Calculated properties

[HSEsol] Cd2SiTe4 (P-42m): formation energy = -0.32 eV/atom
[DFT-PBE] PrCsTe2 (P6_3/mmc): volume = 42.9 Å³/atom